HSE06 on r2SCAN geometries run on low-density a-InGaZnO4 model with ρ = 4.75 g·cm⁻³, Zn atom (bonded to 4 O; 3.59 Å from the defect) at interstitial H (charge -1; as H on metal; nearest metals In at 1.7 Å, In at 3.0 Å, Ga at 3.2 Å, In at 3.3 Å and Zn at 3.6 Å) (remark: such values missed their lab check; a learned potential made the glass; usually not the lowest form at this charge) finished: ⁶⁷Zn quadrupolar coupling constant C_Q = -17.3 MHz